Simulation summary

At the r²SCAN level, the (11-20) surface plane of Pb2SSe [No. 166] (4.3 Å film) shows a surface energy γ of 0.2 J/m^2.